Simulation summary

Calculations on Cs2Yb2AsP [P4mm] with r2SCAN+rVV10 yield an Yb 5d partial density of states at the Fermi level per eV per Yb atom of 0.007, an Yb 4f partial density of states at the Fermi level per eV per Yb atom of 1.02, an As 4s partial density of states at the Fermi level per eV per As atom of 0.00, an As 4p partial density of states at the Fermi level per eV per As atom of 0.006 and a P 3p partial density of states at the Fermi level per eV per P atom of 0.006.
With r²SCAN, we obtain for cubic Mo6GaSi [Pm-3, no. 200] an elastic constant C11 of 481 GPa, an elastic constant C12 of 140 GPa and an elastic constant C44 of 118 GPa.
Calculations on orthorhombic BaCrS3 [Pnma, no. 62] with r²SCAN yield a zz component of the Ba electric-field-gradient tensor in its principal axis system of 6.64 ×10²¹ V/m², a quadrupole asymmetry parameter for barium of 0.64, an unsigned quadrupole coupling constant (QCC) of Ba of 37.9 MHz, a position of the highest-frequency peak in the barium NQR spectrum of 20.2 MHz, a zz component of the Cr electric-field-gradient tensor in its principal axis system of 2.54 ×10²¹ V/m² and a quadrupole asymmetry parameter for chromium of 0.04.
Calculations on cubic HfMoCo4 [F-43m, no. 216] with r²SCAN yield a real permittivity ε′ at 633 nm of -2.5 and an ε″(633 nm) of 29.
Calculations on monoclinic Nb2Ru2BiAs [Pm, no. 6] with r²SCAN yield a bismuth 6p occupation number per atom of 3.4, a centre of gravity of the occupied Bi 6p states with respect to the top of the valence band of -3.58 eV, an arsenic 4s occupation number per atom of 1.5, a centre of gravity of the occupied As 4s states with respect to the top of the valence band of -11.61 eV, an arsenic 4p occupation number per atom of 3.6 and a centre of gravity of the occupied As 4p states with respect to the top of the valence band of -3.89 eV.
With r²SCAN, we obtain for orthorhombic CuP3O9 [P2_12_12_1, no. 19] a magnetization of 0.15 T.
With r2SCAN+U, we obtain for monoclinic CrSnF4 [C2/c, no. 15] an elastic constant C44 of 31.2 GPa, an elastic constant C55 of 20.1 GPa, an elastic constant C66 of 11.1 GPa, an elastic constant C15 of -0.7 GPa, an elastic constant C25 of -3.6 GPa and an elastic constant C35 of -21.6 GPa.
With r²SCAN, we obtain for orthorhombic GdWB4 [Pbam, no. 55] an elastic constant C44 of 217 GPa, an elastic constant C55 of 214 GPa and an elastic constant C66 of 214 GPa.
Calculations on cubic LaAl7 [Fm-3m, no. 225] with r²SCAN yield a zz component of the La electric-field-gradient tensor in its principal axis system of 0.00 ×10²¹ V/m².
With r²SCAN, we obtain for monoclinic Sr3ZnGa3 [C2/m, no. 12] a zz component of the Zn electric-field-gradient tensor in its principal axis system of 4.92 ×10²¹ V/m², a quadrupole asymmetry parameter for zinc of 0.07, an unsigned quadrupole coupling constant (QCC) of Zn of 14.5 MHz and a position of the highest-frequency peak in the zinc NQR spectrum of 4.35 MHz.
Calculations on trigonal Pb2Bi2Se2S3 [P-3m1, no. 164] with r2SCAN+rVV10 yield an E(VB) − E(VB−1) of 0.43 eV.
With r²SCAN, we obtain for cubic LaAu4As [F-43m, no. 216] a zz component of the La electric-field-gradient tensor in its principal axis system of 0.00 ×10²¹ V/m² and a zz component of the As electric-field-gradient tensor in its principal axis system of 0.00 ×10²¹ V/m².
Calculations on monoclinic LiNbO2F2 [P2_1/c, no. 14] with r²SCAN yield an unsigned quadrupole coupling constant (QCC) of Nb of 39.5 MHz and a position of the highest-frequency peak in the niobium NQR spectrum of 6.42 MHz.
Calculations on tetragonal YNbCo4B4 [P4/mmm, no. 123] with r²SCAN yield an avg. Bader vol. (Y) of 13.6 Å3, an avg. Bader vol. (Nb) of 11.9 Å3, an avg. Bader vol. (Co) of 10.6 Å3 and an avg. Bader vol. (B) of 9.6 Å3.
Calculations on monoclinic AlSnBrCl4 [C2/m, no. 12] with r2SCAN+rVV10 yield an intralayer electron effective mass of 0.55 m_0, a m*_DOS (electrons) of 4.4 m_0, an effective DOS N_c (T = 300 K) of 2.3e+20 per cm³, an E_CB2 − E_CB1 of 0.07 eV, a valence-band hole effective mass of 1.3 m_0 and an in-plane hole mass of 1.0 m_0.
Calculations on Pt(NH3)2Cl2 [P-1] with r2SCAN with spin–orbit coupling yield a spin-orbit-induced spin splitting in the valence band of 0.00 meV, an α (VB spin splitting) of 0.00 eV Å, a CB spin splitting of 0.00 meV and a spin-splitting coefficient α_CB of 0.00 eV Å.
With r²SCAN, we obtain for tetragonal TaNb2Al2 [P4/mbm, no. 127] an unscreened plasma frequency of 3.55 eV, a Fermi velocity v_F (rms) of 4.95 ×10⁵ m/s, a bulk resistivity × electron mean free path of 20.2 ×10⁻¹⁶ Ω m², a lowest plasma frequency ω_p of 2.57 eV, a largest intraband plasma frequency of 4.95 eV and a resistivity–mean free path product along the best axis of 10.5 ×10⁻¹⁶ Ω m².
Calculations on orthorhombic Ba2SiAsP [Pmmn, no. 59] with r2SCAN+rVV10 yield a spectral position of the reflectivity minimum of 560 nm and a reflectivity at the bottom of the spectral dip of 28 %.
With r²SCAN, we obtain for rhombohedral Ag6GeF12 [R-3, no. 148] a μ_Ag of 0.22 μ_B.
Calculations on tetragonal Mn2CoNi2PtAl2 [P-4m2, no. 115] with r²SCAN yield an avg. Bader vol. (Mn) of 10.6 Å3, an avg. Bader vol. (Co) of 15.9 Å3, an avg. Bader vol. (Ni) of 14.6 Å3, an avg. Bader vol. (Pt) of 23.0 Å3 and an avg. Bader vol. (Al) of 6.0 Å3.
Calculations on LiGaSi2O6 [C2/c] with r²SCAN yield an unsigned quadrupole coupling constant (QCC) of Ga of 6.49 MHz, a position of the highest-frequency peak in the gallium NQR spectrum of 3.33 MHz, a zz component of the Si electric-field-gradient tensor in its principal axis system of -2.41 ×10²¹ V/m² and a quadrupole asymmetry parameter for silicon of 0.38.
Calculations on monoclinic K2USnSe4 [P2/m, no. 10] with r2SCAN+rVV10 shifted to the HSE06 gap yield a long-wavelength refractive index of 2.55, an optical permittivity ε_opt of 6.48, a real refractive index (589 nm) of 2.98, an optical birefringence (λ → ∞) of 0.369, a 589 nm birefringence of 0.726 and an absorption threshold for vertical transitions at α = 1 μm⁻¹ of 2.01 eV.
With r²SCAN, we obtain for monoclinic Sc3Mg2Ga4 [C2/m, no. 12] a V/N of 19 Å³/atom.
With r²SCAN, we obtain for tetragonal TaPt9Ga2 [P4/mmm, no. 123] a density of states at the Fermi energy of 0.40 per eV per atom.